Relaxed structures from a DFT study of Ge on C's site next to O on C's site in C (Fd-3m)

They can include metastable forms, forms that only their symmetry keeps from distorting, and reference structures, such as a clean host or a free molecule. Many lattices were held, and may come from another functional. Learned potentials proposed many of the starting structures, and made any amorphous part.

A supercell with the defect (214 C, 1 Ge and 1 O atoms, charge -1, net moment 1 μB), relaxed in HSE06:
216
Lattice="0 0 10.6793 0 -10.6793 0 10.6793 0 0" pbc="T T T"
O 1.638 -5.098 0.25
C 4.102 -6.756 0.297
C 0.445 -10.244 0.445
C 4.008 -10.233 0.442
C 7.565 -10.236 0.442
C 2.221 -8.463 0.436
C 5.797 -8.465 0.437
C 9.311 -8.49 0.437
C 0.346 -6.776 0.405
C 7.565 -6.679 0.439
C 5.81 -4.887 0.444
C 9.34 -4.904 0.444
C 4.09 -3.063 0.443
C 7.577 -3.108 0.446
C 5.816 -1.307 0.445
C 9.338 -1.326 0.45
C 0.434 -3.098 0.483
C 2.237 -1.339 0.455
Ge 3.045 -5.527 1.119
C 10.219 -9.362 1.334
C 3.112 -9.342 1.329
C 6.678 -9.346 1.329
C 1.29 -7.596 1.327
C 4.904 -7.568 1.305
C 8.446 -7.572 1.331
C 6.682 -5.78 1.331
C 10.219 -5.795 1.325
C 8.458 -4.003 1.337
C 3.137 -2.211 1.341
C 6.705 -2.197 1.34
C 10.214 -2.202 1.341
C 1.339 -0.445 1.339
C 4.904 -0.433 1.336
C 8.454 -0.437 1.336
C 4.974 -3.929 1.364
C 1.18 -3.819 1.553
C 2.225 -10.231 2.226
C 5.785 -10.223 2.224
C 9.338 -10.236 2.227
C 0.421 -8.476 2.219
C 7.558 -8.452 2.222
C 3.994 -8.439 2.209
C 5.779 -6.659 2.211
C 9.336 -6.677 2.224
C 7.57 -4.89 2.228
C 5.837 -3.07 2.236
C 9.337 -3.108 2.236
C 0.444 -1.321 2.236
C 4.015 -1.32 2.232
C 7.577 -1.318 2.229
C 2.117 -6.719 2.269
C 0.409 -4.876 2.269
C 4.119 -4.725 2.328
C 2.231 -3.068 2.27
C 1.329 -9.347 3.115
C 4.889 -9.33 3.108
C 8.45 -9.341 3.113
C 3.089 -7.557 3.107
C 6.665 -7.556 3.107
C 10.224 -7.567 3.115
C 1.299 -5.787 3.141
C 4.909 -5.751 3.123
C 8.45 -5.783 3.118
C 6.694 -3.99 3.125
C 10.203 -4.003 3.149
C 4.91 -2.201 3.127
C 8.456 -2.216 3.123
C 3.119 -0.432 3.121
C 6.678 -0.433 3.117
C 10.232 -0.439 3.121
C 3.139 -3.941 3.169
C 1.341 -2.185 3.153
C 0.443 -10.233 4.01
C 4.005 -10.223 4.005
C 7.564 -10.228 4.005
C 2.221 -8.457 4.008
C 9.338 -8.455 4.002
C 5.778 -8.444 3.997
C 0.423 -6.67 4.023
C 3.994 -6.656 3.991
C 7.558 -6.671 4.001
C 2.228 -4.884 4.013
C 5.801 -4.884 4.019
C 9.328 -4.892 4.024
C 0.443 -3.106 4.023
C 4.011 -3.072 4.043
C 7.573 -3.107 4.015
C 2.228 -1.309 4.03
C 5.792 -1.319 4.012
C 9.348 -1.332 4.011
C 3.111 -9.343 4.897
C 6.671 -9.339 4.889
C 10.231 -9.346 4.892
C 1.328 -7.565 4.896
C 4.887 -7.555 4.883
C 8.448 -7.565 4.888
C 3.113 -5.777 4.894
C 6.678 -5.778 4.896
C 10.221 -5.786 4.906
C 1.336 -4 4.905
C 4.901 -3.991 4.907
C 8.452 -4.002 4.906
C 3.12 -2.201 4.921
C 6.679 -2.217 4.9
C 10.237 -2.222 4.907
C 1.336 -0.436 4.909
C 4.897 -0.434 4.897
C 8.455 -0.443 4.896
C 2.225 -10.236 5.79
C 5.786 -10.229 5.782
C 9.345 -10.238 5.785
C 0.441 -8.462 5.78
C 7.561 -8.455 5.777
C 4.003 -8.45 5.778
C 2.223 -6.675 5.782
C 5.781 -6.671 5.776
C 9.335 -6.678 5.78
C 0.444 -4.896 5.79
C 4.007 -4.89 5.787
C 7.564 -4.893 5.781
C 2.229 -3.111 5.797
C 5.792 -3.108 5.791
C 9.35 -3.114 5.793
C 0.449 -1.337 5.796
C 4.009 -1.323 5.797
C 7.569 -1.333 5.788
C 1.333 -9.356 6.668
C 4.894 -9.344 6.667
C 8.452 -9.35 6.669
C 3.113 -7.565 6.669
C 6.671 -7.566 6.662
C 10.226 -7.576 6.661
C 1.334 -5.79 6.673
C 4.898 -5.782 6.669
C 8.444 -5.788 6.657
C 3.119 -4.005 6.682
C 6.686 -4.003 6.668
C 10.237 -4.01 6.68
C 1.34 -2.232 6.69
C 4.9 -2.22 6.68
C 8.462 -2.226 6.679
C 10.237 -0.452 6.678
C 3.118 -0.447 6.681
C 6.677 -0.444 6.673
C 2.22 -8.473 7.546
C 0.43 -6.692 7.541
C 7.566 -6.68 7.544
C 5.806 -4.892 7.546
C 9.322 -4.905 7.54
C 0.447 -10.249 7.564
C 4.007 -10.241 7.557
C 7.567 -10.239 7.561
C 5.785 -8.458 7.552
C 9.341 -8.466 7.556
C 4.007 -6.674 7.562
C 2.229 -4.903 7.571
C 0.457 -3.129 7.584
C 4.016 -3.118 7.569
C 7.573 -3.114 7.564
C 2.233 -1.346 7.576
C 5.791 -1.334 7.566
C 9.352 -1.343 7.57
C 3.116 -9.363 8.436
C 10.23 -9.365 8.445
C 6.673 -9.35 8.447
C 1.323 -7.599 8.419
C 4.902 -7.571 8.437
C 8.441 -7.58 8.438
C 6.697 -5.789 8.429
C 10.182 -5.807 8.403
C 4.932 -4.008 8.43
C 3.117 -5.782 8.459
C 1.344 -4.042 8.48
C 8.458 -4.008 8.45
C 3.122 -2.241 8.472
C 6.688 -2.222 8.452
C 10.246 -2.237 8.465
C 1.34 -0.46 8.46
C 8.46 -0.453 8.453
C 4.899 -0.446 8.451
C 2.228 -10.246 9.342
C 5.789 -10.237 9.339
C 9.346 -10.249 9.342
C 0.429 -8.484 9.33
C 4.003 -8.482 9.311
C 7.563 -8.469 9.334
C 2.201 -6.722 9.298
C 5.827 -6.68 9.306
C 9.315 -6.7 9.325
C 0.367 -4.954 9.273
C 4.069 -4.879 9.327
C 7.572 -4.897 9.336
C 5.807 -3.106 9.34
C 4.019 -1.333 9.349
C 7.574 -1.335 9.343
C 2.27 -3.163 9.403
C 9.353 -3.124 9.35
C 0.46 -1.356 9.357
C 1.132 -5.963 10.093
C 1.332 -9.357 10.228
C 4.897 -9.351 10.224
C 8.443 -9.366 10.229
C 3.121 -7.603 10.182
C 6.686 -7.574 10.221
C 10.17 -7.631 10.218
C 4.962 -5.805 10.173
C 8.45 -5.793 10.227
C 6.691 -4 10.231
C 10.235 -4.028 10.239
C 3.325 -3.948 10.231
C 4.945 -2.184 10.242
C 8.463 -2.225 10.235
C 10.24 -0.457 10.237
C 3.121 -0.449 10.236
C 6.688 -0.436 10.233
C 1.356 -2.252 10.263
